Computed values

| crystal | case | theory | remark | result |
|---|---|---|---|---|
| self-trapped-hole peroxide center with net charge +2 in amorphous In-Ga mixed oxide ([In]:[Ga] = 1:2) | mean over sites at the top of the valence band | HSE06 (relaxed in HSE06) | a learned potential made the glass; not checked against measurements, and a related check on crystals missed | effective Hubbard correlation energy U of the defect -0.79 eV |
| interstitial molecular O₂ in amorphous gallium zinc oxide (Ga:Zn = 2:1) | at a site beside a void where it rests at charge 0 as a triplet O2 molecule, with O bonded to no metal, and O bonded to no metal | HISS | a learned potential made the glass; not checked against measurements, and a related check on crystals missed; one site in one model | effective Hubbard correlation energy U of the defect 0.45 eV |
| C3≡Si• dangling bond near the SiO₂/4H-SiC polar-face interfaces, model 2 | 0.8 Å into the 4H-SiC from interface 1, the Si face, (0001), of 4H-SiC against SiO2 | HSE06 | one site in one model; this method failed its lab check | U_eff (q = 0) 1.16 eV |
| N on O's site in amorphous In-Ga-Zn oxide (In:Ga:Zn = 1:1:4) | at an O site originally bonded to Ga at 1.84 Å, Ga at 1.88 Å, Zn at 2.02 Å, Zn at 2.25 Å | r2SCAN | a learned potential made the glass; not checked against measurements, and a related check on crystals missed; a single hole may be bound too weakly; one site in one model; includes a lasting rearrangement of the glass | effective Hubbard correlation energy U of the defect -0.20 eV |
| N-doped amorphous Ga-Zn-O (one N_O, Ga:Zn = 5:1) | at an O site originally bonded to Ga at 1.83 Å, Ga at 1.84 Å, Ga at 1.92 Å | r2SCAN | a learned potential made the glass; not checked against measurements, and a related check on crystals missed; a single hole may be bound too weakly; one site in one model | effective Hubbard correlation energy U of the defect 0.23 eV |
| interstitial O in amorphous In-Ga-Zn oxide (In:Ga:Zn = 3:2:1) | at a site where it rests at charge 0 as a peroxide ion, with O bonded to Ga at 1.91 Å, In at 2.16 Å, and O bonded to Zn at 1.98 Å, Ga at 2.01 Å | DD-PBE0 | a learned potential made the glass; not checked against measurements, and a related check on crystals missed; a single hole may be bound too weakly; one site in one model | effective Hubbard correlation energy U of the defect -1.08 eV |
| interstitial O near the interface of HfO₂/SiO₂ on Si(110) | 0.7 Å into the amorphous SiO2 from interface 3, the second interface of SiO2 with HfO2, bonded to 1 Hf + 1 O at charge 0, bonded to 3 Hf at charge -2 | HSE06 | one site in one model; a lower state of another sort isn't counted; the defect moves or rebonds away from this site; its depth differs with its charge; this method missed its lab check | U_eff (q = -1) -0.32 eV |
| near-interface oxygen vacancy in a-HfO₂/a-Al₂O₃ | 0.5 Å into the amorphous HfO2 from interface 2, at a site bonded to 1 Al + 3 Hf | HISS | one site in one model; the same calculation in HSE06 missed its lab check | U_eff (q = 0) 1.51 eV |
| a-Ga-Zn-O (Ga:Zn = 1:5) containing an O_i defect | at a site where it rests at charge 0 as a peroxide ion, with O bonded to Zn at 1.93 Å, Zn at 2.08 Å, and O bonded to Zn at 1.94 Å, Zn at 1.98 Å | HSE06 (relaxed in HSE06) | a learned potential made the glass; not checked against measurements, and a related check on crystals missed; one site in one model; includes a lasting rearrangement of the glass; a lower form of another sort isn't counted | effective Hubbard correlation energy U of the defect -1.36 eV |
| a-InGaZnO (In:Ga:Zn = 5:1:6) with one O atom replaced by N | at an O site originally bonded to Zn at 1.99 Å, In at 2.05 Å, Zn at 2.12 Å, In at 2.31 Å | r2SCAN | a learned potential made the glass; not checked against measurements, and a related check on crystals missed; a single hole may be bound too weakly; one site in one model; in a larger cell the conduction band may take its electrons; the holes would rather be in the valence band | effective Hubbard correlation energy U of the defect 1.46 eV |
| a-InGaZnO (In:Ga:Zn = 4:2:3) with one O atom replaced by N | at an O site originally bonded to Zn at 1.94 Å, In at 2.12 Å, In at 2.24 Å, In at 2.28 Å | HISS | a learned potential made the glass; not checked against measurements, and a related check on crystals missed; a single hole may be bound too weakly; one site in one model | effective Hubbard correlation energy U of the defect -0.22 eV |
| interstitial hydrogen near the interface between amorphous SiO₂ and the underlying amorphous InGaZnO₄ | 1.9 Å into the amorphous InGaZnO4 from interface 2, bonded to 1 O at charge +1, bonded to 1 O at charge -1 | TASK | one site in one model; the H stays a proton, with its electrons on the stack's own atoms; the same calculation in HSE06 missed its lab check | U_eff (q = 0) -1.97 eV |
| interstitial O in amorphous In-Ga-Zn-O with an In:Ga:Zn atomic ratio of 10:1:1 | at a site where it rests at charge 0 as a peroxide ion, with O bonded to In at 2.23 Å, In at 2.25 Å, and O bonded to Zn at 1.97 Å, In at 2.26 Å, In at 2.41 Å | HSE06 (relaxed in HSE06) | a learned potential made the glass; not checked against measurements, and a related check on crystals missed; one site in one model | effective Hubbard correlation energy U of the defect -0.46 eV |
| N on O's site in amorphous In-Zn oxide (In:Zn = 1:1) | at an O site originally bonded to Zn at 1.86 Å, Zn at 1.88 Å, In at 2.07 Å | HISS | a learned potential made the glass; not checked against measurements, and a related check on crystals missed; a single hole may be bound too weakly; one site in one model | effective Hubbard correlation energy U of the defect 1.12 eV |
| interstitial oxygen in amorphous InGaZnO₄ quenched at 3 K/ps | at a site where it rests at charge 0 as a peroxide ion, with O bonded to Ga at 1.92 Å, In at 2.22 Å, and O bonded to Ga at 1.94 Å, In at 2.14 Å | HISS | a learned potential made the glass; not checked against measurements, and a related check on crystals missed; a single hole may be bound too weakly; one site in one model | effective Hubbard correlation energy U of the defect -0.73 eV |
| S on O's site near the interface of amorphous Al2O3 on monolayer MoS2 | 1.0 Å into the amorphous Al2O3 from interface 1, at a site bonded to 3 Al | HSE06+D3(BJ) | one site in one model; includes a wider rearrangement of the stack; not converged with the cell's size; this method missed its lab check | U_eff (q = +1) -0.40 eV |
| a-InGaZnO (In:Ga:Zn = 2:3:1) with one O atom replaced by N | at an O site originally bonded to Ga at 1.81 Å, Ga at 1.87 Å, In at 2.25 Å | HISS | a learned potential made the glass; not checked against measurements, and a related check on crystals missed; a single hole may be bound too weakly; one site in one model | effective Hubbard correlation energy U of the defect -0.05 eV |
| O interstitial in amorphous Ga₂O₃ | at a site where it rests at charge 0 as a peroxide ion, with O bonded to Ga at 2.14 Å, Ga at 2.16 Å, and O bonded to Ga at 1.84 Å | HISS | a learned potential made the glass; not checked against measurements, and a related check on crystals missed; a single hole may be bound too weakly; one site in one model | effective Hubbard correlation energy U of the defect -1.11 eV |
| near-interface oxygen vacancy in a-Al₂O₃/a-SiO₂ | 2.6 Å into the amorphous Al2O3 from interface 1, at a site bonded to 3 Al | HSE06 | one site in one model; not converged with the cell's size; this method missed its lab check | U_eff (q = -1) -1.06 eV |
| interface-adjacent H interstitial in the Al₂O₃/GaN(0001) heterostructure | 3.7 Å into the amorphous Al2O3 from interface 1, the Ga face, (0001), of GaN against Al2O3, bonded to 1 O at charge +1, bonded to 1 Al at charge -1 | r2SCAN | one site in one model; its depth differs with its charge; the same calculation in HSE06 missed its lab check | U_eff (q = 0) -3.32 eV |
| N-doped amorphous In-Zn-O (one N_O, In:Zn = 1:3) | at an O site originally bonded to Zn at 1.99 Å, Zn at 2.02 Å, In at 2.13 Å, In at 2.30 Å | HSE06 | a learned potential made the glass; not checked against measurements, and a related check on crystals missed; a single hole may be bound too weakly; one site in one model | effective Hubbard correlation energy U of the defect -0.04 eV |
| a-InGaZnO (In:Ga:Zn = 3:1:1) with one O atom replaced by N | mean over sites | HISS | a learned potential made the glass; not checked against measurements, and a related check on crystals missed; a single hole may be bound too weakly | effective Hubbard correlation energy U of the defect 0.19 eV |
| a-InGaZnO (In:Ga:Zn = 2:2:1) with one O atom replaced by N | at an O site originally bonded to Ga at 1.82 Å, Ga at 1.86 Å, Zn at 1.95 Å | HSE06 | a learned potential made the glass; not checked against measurements, and a related check on crystals missed; a single hole may be bound too weakly; one site in one model | effective Hubbard correlation energy U of the defect 0.84 eV |
| Si vacancy near the HfO₂/Si(001) interface | 0.3 Å into the Si from interface 1, the upper (001) face of Si against HfO2, at a site bonded to 2 O + 2 Si | r2SCAN | one site in one model; includes a wider rearrangement of the stack; not converged with the cell's size; the same calculation in HSE06 missed its lab check | U_eff (q = -1) -0.50 eV; U_eff (q = -2) 0.62 eV |
| unsaturated Si bond (backing atoms Ge, Ge, Si) in the vicinity of the boundary between HfO₂/SiO₂ and Si₀.₇₅Ge₀.₂₅(001) constrained to the Si in-plane lattice parameter | 0.6 Å into the Si0.75Ge0.25 from interface 4, the lower (001) face of Si0.75Ge0.25 against SiO2 | HSE06 | one site in one model; this method failed its lab check on Si and SiC | U_eff (q = 0) 0.80 eV |
| self-trapped-hole peroxide center with net charge +2 in amorphous Ga-Zn mixed oxide ([Ga]:[Zn] = 1:2) | on atoms within a few Å of an O site at the top of the valence band, originally bonded to Ga at 1.82 Å, Zn at 1.90 Å, Zn at 1.92 Å | HSE06 (relaxed in HSE06) | a learned potential made the glass; not checked against measurements, and a related check on crystals missed; one site in one model | effective Hubbard correlation energy U of the defect -0.85 eV |
| Ge DB backed by three Ge atoms near the Ge(001)/GeO₂ interface | 1.5 Å into the Ge from interface 2 | HSE06 | one site in one model; this method failed its lab check on Si and SiC | U_eff (q = 0) 0.52 eV |
| (O₂)_i in amorphous In–Ga–Zn–O (In:Ga:Zn = 2:1:1) | at a site beside a void where it rests at charge 0 as a triplet O2 molecule, with O bonded to no metal, and O bonded to Zn at 2.49 Å | HSE06 (relaxed in HSE06) | a learned potential made the glass; not checked against measurements, and a related check on crystals missed; one site in one model | effective Hubbard correlation energy U of the defect 0.40 eV |
| +2 charge state of the peroxide created when holes self-trap in amorphous 1:3:2 In-Ga-Zn oxide | on atoms within a few Å of an O site at the top of the valence band, originally bonded to Ga at 1.82 Å, Zn at 1.91 Å, Zn at 2.07 Å | DD-PBE0 | a learned potential made the glass; not checked against measurements, and a related check on crystals missed; a single hole may be bound too weakly; one site in one model | effective Hubbard correlation energy U of the defect -0.92 eV |
| near-interfacial V_O center in the Al₂O₃ (amorphous)/β-Ga₂O₃(2̄01) stack | 2.6 Å into the amorphous Al2O3 from interface 2, at a site bonded to 3 Al | HISS | one site in one model; includes a wider rearrangement of the stack; not converged with the cell's size; a lower structure may be missing; the same calculation in HSE06 missed its lab check | U_eff (q = +1) -1.04 eV |
| self-trapped-hole peroxide center with net charge +2 in amorphous In-Zn mixed oxide ([In]:[Zn] = 1:2) | on atoms within a few Å of an O site at the top of the valence band, originally bonded to Zn at 1.89 Å, Zn at 2.00 Å, In at 2.17 Å, In at 2.51 Å | HSE06 (relaxed in HSE06) | a learned potential made the glass; not checked against measurements, and a related check on crystals missed; one site in one model; includes a lasting rearrangement of the glass | effective Hubbard correlation energy U of the defect -0.29 eV |
| near-interface oxygen vacancy in a-Al₂O₃/a-InGa₃Zn₂O₈ | 6.5 Å into the amorphous InGa3Zn2O8 from interface 2, at a site bonded to 1 Ga + 2 In + 1 Zn | HISS | one site in one model; a nearby site is lower; a lower state of another sort isn't counted; not converged with the cell's size; a lower structure may be missing; the same calculation in HSE06 missed its lab check | U_eff (q = +1) -1.60 eV |